cubic VWMoCr (space group F-43m) by r2SCAN meta-GGA → occupation n_3d per Cr atom 5.1, EF-referenced center of mass of the occupied Cr 3d partial DOS -1.75 eV
B33 ZrAl by r2SCAN meta-GGA → intraband plasma frequency 4.50 eV, √⟨v_F²⟩ 5.12 ×10⁵ m/s, ρ0λ product 13.1 ×10⁻¹⁶ Ω m², min. plasma freq. 3.34 eV, largest intraband plasma frequency 6.06 eV, product of resistivity and electron mean free path along the most favourable axis 7.32 ×10⁻¹⁶ Ω m²